First-principles data

PBE run on orthorhombic AuInAsCl [Pmn2₁] (remark: doubtful) finished: density of electronic states g(E) within roughly 0.2 eV on either side of the Fermi level = 0.130 states/eV per atom
LDA run on (110)-oriented chalcopyrite-type CuPN₂ surface, 7.7 Å film finished: theoretical electronic band gap = 1.49 eV
PBE run on (001)-oriented orthorhombic CoB surface [Pnma], 7.8 Å film finished: density of electronic states g(E) within roughly 0.2 eV on either side of the Fermi level = 0.790 states/eV per atom
r²SCAN run on (100)-oriented orthorhombic Ga₂NAs surface [Pmn2₁], 7.1 Å film finished: theoretical direct gap Eg,dir = 1.697 eV
SevenNet-l3i5 (machine-learned potential) run on cubic In₃Sb [Pm-3m], neutral Sb vacancy (VSb), 32-atom cell, Sb-rich finished: energy of formation = 0.07 eV
PBEsol run on ScTaO4 [Pnc2] finished: unit-cell edge length a = 5.125 angstrom, lattice constant b = 4.772 angstrom, c = 5.665 angstrom
PBEsol run on (110)-oriented orthorhombic ordered Sn₀.₅Si₀.₅O₂ surface [C222₁], 15.3 Å film finished: theoretical electronic band gap = 2.59 eV
PBEsol run on In4AlGaP4As2 [P2], Si substituting for As, 1 in 4 finished: substitution energy = 1.36 eV
LDA run on (001)-oriented tetragonal Ti₂NbN₃ surface [I4/mmm], 19.2 Å film (remark: doubtful: it includes the strain energy of another functional's geometry) finished: surface energy per unit area = 1.95 J/m^2
LDA run on (001)-oriented diamond-cubic Ge surface [Fd-3m], 13.0 Å film, hydrogen-capped finished: electron affinity (EA) = 4.33 eV
PBE+D3(BJ) run on trigonal ordered Hf₀.₅Zr₀.₂₅Ti₀.₂₅Cl₃ [P-31m] (remark: doubtful: the k-mesh, or the interpolation on it, may be too coarse) finished: spin polarization near the Fermi level = 48.62 %, highest spin moment of any atom = 0.604 μ_B
LDA run on ordered As₂Se₀.₅S₂.₅, 2D sheet (remark: doubtful: it includes the strain energy of another functional's geometry) finished: enthalpy of mixing from the two-dimensional end members As₂Se₃ and As₂S₃ of the same structure type = -7.645 meV atom⁻¹